Calculated properties

Within harmonic transition-state theory on optB88-vdW//rev-vdW-DF2, CHCCHCHO* → CHCHCCH* + O* on Pt(111) (remark: the same calculation in rev-vdW-DF2 missed its lab check on barriers) is found to have a decadic logarithm of the forward rate coefficient in s⁻¹ at 200 °C of -3.8, a decadic logarithm of the forward rate coefficient in s⁻¹ at 300 °C of -0.9, a decadic logarithm of the forward rate coefficient in s⁻¹ at 400 °C of 1.1 and a base-10 logarithm of the per-site reverse rate constant in s⁻¹ at 300 °C and unit coverages of 4.1.

Within DD-r2SCAN, Cr on Al's site in wurtzite AlN (P63mc) (net spin 2 μB at charge +1 and 3 μB at charge 0) (remark: such values missed their lab check) is found to have an E_rel (q = +1, from the q = 0 geometry) of 0.92 eV, a S_HR in charge state +1, from the geometry of charge state 0 of 12, a ħΩ (charge +1, +1/0 configuration coordinate) of 73 meV, an E_rel (q = 0, from the q = +1 geometry) of 0.97 eV, a S_HR in charge state 0, from the geometry of charge state +1 of 13 and a ħΩ (charge 0, +1/0 configuration coordinate) of 70 meV.

Within r2SCAN+rVV10, the reaction O-H* + Mn(EtCp)2 → O-Mn(EtCp)* + EtCpH (first ligand exchange) on hydroxylated monoclinic HfO2(-111) with 2.3 terminal and 2.3 bridging OH/nm² (surface cell area 1.31 nm²) (remark: not checked against measurements; the gas's spin state is unsure) is found to have an energy of the separated products relative to the separated reactants of -1.11 eV, an E(separated products, best site found) − E(separated reactants) of -1.25 eV and a reaction energy ΔE, separated reactants → adsorbed products (before desorption) of -1.64 eV.

fluorite CoSi2 Σ9 (221)[1-10] symmetric tilt grain boundary with Mn replacing Co (0.79 solutes per nm² of boundary) was studied in DFT (LDA) (remark: a lower, rearranged form isn't counted; the functionals differ on the solute's moment), where its local magnetic moment on the Mn solute equals 0.00 μB.

the reaction Al(dmap)(CH3)2* → Al(dmap)(CH3)* + CH3* on Al/Cu-terminated η2-CuAl(001) (axes b < c < a) (dmap: 1-dimethylamino-2-propoxide) was studied in rev-vdW-DF2, where its Al–C distance in the transition state, breaking bond equals 2.70 Å, its magnitude of the TS imaginary frequency with the slab atoms held fixed equals 59 1/cm, its transition-state net Bader charge of the adsorbate equals -0.56 e and its ZPE correction to the forward barrier equals -0.01 eV.

subsurface interstitial F under the Si-terminated IrSi(011) surface (axes b < a < c, the most weakly bound atom of an adsorbed layer of 5.1 F atoms/nm² (4 per cell), with the others left on the surface, most stable site 2.15 to 4.3 Å deep) was studied in r2SCAN+rVV10 on rescaled rev-vdW-DF2 geometries (remark: the same calculation in rev-vdW-DF2 missed its lab check on pure metals; a whole plane shifted sideways, so it may depend on the slab's size), where its energy relative to adsorbed F equals 4.86 eV.

Within PBE0-D3(BJ)/SMD//B3LYP-D4 with no outer waters, aqueous [TiCl(OH)4]⁻ + H2O + H⁺ + e⁻ → [TiCl(OH)3(H2O)2]⁻ (remark: the same calculation in ωB97M-V/SMD missed its lab check; the method's mean absolute error on like measurements is 0.38 V) is found to have a standard-state reduction potential referenced to SHE of -0.75 V.

A Zn atom (bonded to 4 O; 3.85 Å from the defect) at an O vacancy holding two H (charge +2; as one H on metal and a hydroxyl; the missing O was bonded to 3 Ga; nearest metals Ga at 1.9 Å, Ga at 2.0 Å, Ga at 2.1 Å, Zn at 3.0 Å and Ga at 3.1 Å) in amorphous Ga-Zn oxide (Ga:Zn = 5:1) was studied in HSE06 on r2SCAN geometries (remark: such values missed their lab check; a learned potential made the glass; the sign means little, as η is near 1), where its C_Q(⁶⁷Zn) equals -22.9 MHz.

Within detailed balance with unit sticking on r2SCAN+rVV10//rev-vdW-DF2, Mo(111) with adsorbed Mo(C6H6)2 (remark: the same calculation in rev-vdW-DF2 missed its lab check on binding energies) is found to have a lg(k_des/s⁻¹) at T = 200 °C of -2.1 and a lg(k_des/s⁻¹) at T = 300 °C of 1.1.

Within HSE06-D3(BJ)//r2SCAN+rVV10, the etch step (*O)3Si(OCH3) + H2O(g) → (*O)2Si(OCH3)(OH) + *OH (H2O breaking the Si-O back bond) on (101) α-cristobalite SiO2 bearing 4.9 OCH3 groups per nm² (1.63 nm² supercell) is found to have a theoretical electronic band gap of the thin slab prior to the step, with surface states included of 6.95 eV, a slab valence band maximum (VBM) including surface states, relative to vacuum, before reaction of -7.59 eV, a LUMO level of the slab before the etch step (E_vac = 0) of -0.64 eV, a theoretical gap between the highest occupied and lowest unoccupied levels of the thin slab at the TS, including surface states of 6.41 eV and a theoretical band gap of the thin slab with adsorbed products, including surface states of 6.68 eV.

An O atom (bonded to 2 In and 1 Ga at 1.82 to 2.13 Å) in amorphous 2:3:1 indium-gallium-zinc oxide (pristine, quenched model 6) was studied in r2SCAN with semicore states (remark: such values missed their lab check; a learned potential made the glass), where its C_Q(¹⁷O) equals 4.27 MHz.

Within rev-vdW-DF2, the reaction SiH3CH3* → CH3* + SiH3* on Si-terminated TaSi2(10-12) precovered with 7.9 CH3 per nm² (1.53 nm² cell) (remark: this method missed its lab check on clean surfaces' barriers; the surface itself rearranges; the layer rearranges into a lower form than its reference; an adsorbed state may be short-lived; the layer has a lower arrangement that the search missed; the barrier may be too high, as the path starts above the reactants' lowest state; counts from the reactant's rearranged layer; the top may be too high, as its layer is in a higher form than the reactant's; further bonds break past the saddle) is found to have an activation barrier relative to the adsorbed reactant of 2.16 eV.

Within DFT-r2SCAN, an O atom (bonded to 3 Ga; 3.52 Å from the defect) at an O vacancy holding two H (charge +2; as one H on metal and a hydroxyl; the missing O was bonded to 3 Ga; nearest metals Ga at 1.9 Å, Ga at 2.3 Å, Ga at 2.5 Å, Ga at 2.7 Å and Ga at 2.9 Å) in amorphous form of Ga2O3 (remark: not checked against measurements; a learned potential made the glass; without the cell's charged background, about 0.2 eV higher per unit of positive charge; with the core hole its sign may differ) is found to have an initial-state O 1s core-level binding energy shift relative to the O average in the defect-free film of 0.07 eV and an initial-state O 1s core-level binding energy shift relative to the same atom in the defect-free structure of 0.10 eV.

Ca and Si co-doped wurtzite GaN (16.7% and 16.7% of cation sites, respectively) ((0001) layer under equibiaxial strain of -2%, one Ga32Ca8Si8N48 special quasi-random cell, domain-wall-free polarity inversion through the h-BN-like layered structure) was studied in HSE06 on r2SCAN+rVV10 geometries, where its theoretical E_g (at the transition state) equals 1.84 eV.

Within LAK on r2SCAN geometries, a Ga atom (bonded to 4 O; 2.10 Å from the defect) at an O vacancy (charge +2; the missing O was bonded to 1 Ga and 3 Zn; nearest metals Ga at 2.1 Å, Zn at 2.3 Å, Zn at 2.4 Å, Zn at 2.5 Å and Zn at 3.2 Å) in amorphous Ga-Zn oxide (Ga:Zn = 1:2) (remark: such values missed their lab check; a learned potential made the glass) is found to have a ⁷¹Ga QCC (C_Q) of 29.4 MHz.

the gas-phase ligand-exchange reaction WH3Cl3 + BH3 → WH4Cl2 + BH2Cl was studied in ωB97X-D3(BJ), where its entropy of reaction at 298 K and 1 bar equals 25.7 J/(mol K) and its change in zero-point energy on reaction equals 1.7 kJ/mol.

one adsorbed H atom on an Pd(111) substrate was studied in RPBE (remark: the same calculation in r2SCAN+rVV10 missed its lab check on barriers; the slab's magnetism may be an artefact), where its E_a for hopping along the fast-diffusion direction equals 0.148 eV.

Within PBE0-D3(BJ)/SMD//B3LYP-D4 with 12 explicit outer waters, the reaction [Ge(OH)6]²⁻ + C6H5NO2 ⇌ [Ge(C6H4NO2)(OH)5]²⁻ + H2O in aqueous solution (ligand, in any protonation state: picolinate) (remark: not checked against measurements, and ωB97M-V/SMD's mean absolute error on binding constants is 2.5 log units) is found to have a decimal logarithm of the equilibrium constant K at 25 °C of 0.6.

An O atom (bonded to 5 Zn; 3.15 Å from the defect) at an O vacancy with one H 2.1 Å away (charge -1; as H on metal; the missing O was bonded to 1 Ga and 2 Zn; the metals nearest to the vacant site are Ga at 1.4 Å, Zn at 1.7 Å, Zn at 1.7 Å, Zn at 2.9 Å and Ga at 3.2 Å) in non-crystalline Ga-Zn oxide of metal composition Ga:Zn = 1:5 was studied in DFT-r2SCAN (remark: not checked against measurements; a learned potential made the glass; metals trap two of the electrons, and in HSE06 such forms are almost never as stable as charge +1; without the cell's charged background, about 0.2 eV higher per unit of positive charge; with the core hole its sign may differ), where its initial-state O 1s core-level binding energy shift relative to the O average in the defect-free film equals -0.36 eV and its initial-state O 1s core-level binding energy shift relative to the same atom in the defect-free structure equals -0.04 eV.

the reaction Cu(hfac)2(g) + 3 (CH3)3CNH2(g) → Cu(s) + Hhfac(g) + 3 CH3C(CH2)CH3(g) + 3 HCN(g) + 2 CO(g) + 6 HF(g) (Hhfac: hexafluoroacetylacetone (enol), hfac: hexafluoroacetylacetonate) was studied in ωB97M(2) with measured sublimation enthalpies (remark: the same calculation in ωB97M-V missed its lab check), where its ΔH_rxn(298 K) equals 4.33 eV.

a single Co adatom on one layer of pseudomorphic Re on Ru(0001) was studied in RPBE (remark: the same calculation in r2SCAN+rVV10 missed its lab check on metal adatoms; the added element's arrangement is assumed), where its energy change on adsorbing an isolated atom on the surface (negative if bound) equals -3.958 eV.

The reaction TiCl4 → TiCl3* + Cl* (dissociative adsorption) on pristine InP(110) surface (surface cell area 1.47 nm²) was studied in r2SCAN+rVV10, where its zero-point correction to E_a from the adsorbed state equals 0.00 eV, its ΔZPE of the transition state relative to the separated reactants equals 0.01 eV, its ZPE shift of the initial-state adsorption energy (before reaction) equals 0.01 eV and its zero-point energy correction to the reaction energy from the separated reactants to the product equals 0.01 eV.

Within optB88-vdW//rev-vdW-DF2, the cleavage of adsorbed Ti(CH3)Cl2 into adsorbed Ti(CH3)Cl and one Cl adatom on the Si-terminated (021) face of TiSi2 in the C49 structure (lattice constants ordered a < c < b) (remark: this method puts whole depositions too far uphill; the surface itself rearranges) is found to have a reaction energy relative to isolated adsorbed species, without coadsorbate interactions of -0.16 eV.

The reaction Zn* + F* + iPrOH(g) → Zn(OiPr)* + HF(g) at a top Zn atom (originally bonded to 5 F) on ZnF2(110) (1.65 nm² cell) was studied in rev-vdW-DF2//r2SCAN+rVV10 (remark: not checked against measurements), where its ΔE_rxn for the ligand-uptake step equals -0.30 eV.

Within rev-vdW-DF2, atomic P on the Nb(110) surface (1.6 P atoms/nm², most stable site) is found to have a greatest distance moved by a host atom of 0.13 Å and a host-lattice strain energy of 0.16 eV.

Within DFT-r2SCAN, Te substituting for As neighboring Be substituting for Ga in CuAu-type InGaAs2 (mostly random alloy modeled as a (001) monolayer superlattice of In and Ga, 0 charge state, Cs point symmetry) is found to have a mean Be–As distance over 3 neighbors of the defect Be atom in a 64-site cell with one k-point of 2.293 Å and a total spin magnetic moment of 0 μB.

the N-terminated rock-salt TaN(111) / C54 TiSi2(001) junction (order: bottom to top, matched surface cells: 7:3, maximum strain: 0.3%, rotation of close-packed rows from the preceding crystal's: 18°, axis convention: a < b < c) was studied in DFT-r2SCAN (remark: an idealized interface; a layer is distorted or partly rebuilt), where its interlayer spacing (between the lower TaN and the upper TiSi2) equals 1.34 Å and its min. interfacial d(Ta-Si) (bottom TaN to top TiSi2) equals 2.57 Å.

Within LAK on r2SCAN geometries, an O atom (bonded to 1 In and 2 Ga at 1.83 to 2.09 Å) in non-crystalline In-Ga oxide of metal composition In:Ga = 1:2 (pristine, quenched model 4) (remark: such values missed their lab check; a learned potential made the glass) is found to have a C_Q(¹⁷O) of 4.58 MHz.

Within PBEsol on HSE06 geometries, a B-on-N antisite defect in h-BN (#194) (at the measured lattice, charge +1, spin 1/2, about C1 symmetry, nucleus: B with 2 N at 1.41 to 1.44 Å and 1 B at 1.71 Å, 1.71 Å from the atom with the most spin) (remark: the state is in doubt) is found to have an isotropic component of the boron-11 hyperfine interaction of 63.8 MHz, a ¹¹B anisotropic hyperfine constant b (A∥ = a + 2b) of 11.4 MHz, an e²qQ/h for ¹¹B of 3.76 MHz and a ∫(ρ↑ − ρ↓) dV over the atom's Voronoi cell of 0.122 electrons.

Within rev-vdW-DF2, the reaction SiF2I* → SiF2* + I* on Si-terminated HfSi(210) (axes b < c < a) (remark: not checked against measurements) is found to have a reaction energy relative to isolated adsorbed species, without coadsorbate interactions of 0.04 eV.

Pca2₁ ZrO2 with Ba on 3.12% and Mo on 3.12% of the cation sites (zero pressure, single Zr30BaMoO64 SQS realization, uniform (no nucleation or domain walls) switching through the tetragonal phase) was studied in r2SCAN+rVV10, where its V_TS per cation equals 34.69 Å3 and its theoretical E_g (at the transition state) equals 2.41 eV.

polar orthorhombic (Pca21) Hf0.75Zr0.25O2 with Gd on 6.25% of the cation sites and compensating vacancies on 1.56% of the O sites (zero stress, one Hf23Zr7Gd2O63 special quasirandom structure (SQS)) was studied in DFT-r2SCAN (remark: not checked against measurements), where its bulk modulus K (VRH) equals 208 GPa and its Hill average of the shear modulus, μ_H equals 105 GPa.